Calculated properties

With DFT-r2SCAN, we obtain for the CaHg5Pd(101) surface (No. 123) a work function of 3.36 eV.

Calculations on Cu2ZnSnSe2S2 (C2) with DFT-HSE06 yield a calculated band gap of 0.89 eV.

With DFT-HSE06, we obtain for olivine-type Ca2GeO4 a HSE06 Fermi surface complexity factor for electrons of 1, a me* (HSE06, lightest direction) of 0.46 m₀, a HSE06 conduction-band effective mass in the heavy-mass direction of 0.48 m₀, a minimum vertical separation between the two lowest conduction bands near the CBM (HSE06) of 1.14 eV, an assured electron complexity factor (HSE06) of 1 and an assured conduction-band density of states effective mass at the HSE06 level of 0.46 m₀.

Calculations on Ni2SiO4 (Pnma) with r2SCAN+U+rVV10 yield a bulk modulus B0 of 167 GPa. Experimentally, it has a bulk modulus of 165.3 GPa (olivine, single crystal, 298 K, adiabatic, Hill average of single-crystal constants, Brillouin scattering).

With r2SCAN+rVV10, we obtain for Ag3Te3Y (No. 148) a crystallographic density Dx of 6.97 g/cc, a formation energy ΔEcp relative to the most competing phases of 11 meV per atom and a cohesive energy of 3.69 eV atom⁻¹.

With r2SCAN+U, we obtain for the F6FeMg2(110) surface (No. 136) a surface formation energy of 0.72 J m⁻².

With DFT-r2SCAN, we obtain for B4Mo2TaV (No. 38) a formation energy per atom of -0.71 eV atom⁻¹.

With r2SCAN+rVV10, we obtain for AlGd2Ni2 (No. 71) a shear elastic modulus of 36 GPa and a Young's modulus E of 96 GPa.